Calculated properties

* HfZrO₄ [No. 7], F at the O position complexed with Sr at the Hf position, polar orthorhombic phase, Hf and Zr in alternate (001) planes, charge -1, on the O site with 2 Hf at 2.04 to 2.13 Å and 1 Zr at 2.17 Å, atom: Zr with 6 O at 2.03 to 2.32 Å and 1 F at 2.15 Å, 2.1 Å from the defect: HSE06 ΔSCF on r2SCAN geometries (remark: such values missed their lab check, which had only other elements) core-level Zr 3d binding-energy shift (relative to the perfect crystal) 0.02 eV